When the (100) surface of ZrNbN (P4/nmm) (9.9 Å film) is calculated with HSE12s, the calculated band gap is 0.00 eV.

We ran HSE03 on BaMgPtGe2 (No. 119) and found that its calculated band gap is 0.00 eV.

We ran DFT (LDA) on the (11-20) surface of HgGeS (No. 156) (7.1 Å film) and found that its calculated band gap is 1.11 eV.

When the (0 1 0) surface of Rh6NiAl5 (No. 65) (6.3 Å film) is calculated with HISS, the calculated band gap is 0.00 eV.